Computed values

Task: estimate the HISS result for oxygen interstitial in melt-quenched amorphous InGaZnO4 (3 K/ps) (at a site where it rests at charge 0 as a peroxide ion, with O bonded to Ga at 1.93 Å, Ga at 1.94 Å, and O bonded to In at 2.25 Å, Zn at 2.38 Å, Fermi level at the conduction band minimum, against ½O2) (remark: a learned potential made the glass; not checked against measurements, and a related check on crystals missed; one site in one model).
Answer: ΔE_f (charge 0) 1.02 eV and ΔE_f (charge -2) -1.47 eV

Task: estimate the RPBE//rev-vdW-DF2 result for cyclo[C(CH(CH3)2)CHCH2C(CH3)CHCH] adsorbed on Ru(0001) (remark: the same calculation in rev-vdW-DF2 missed its lab check).
Answer: E_f (vs. CH4(g), H2(g)) 10.03 eV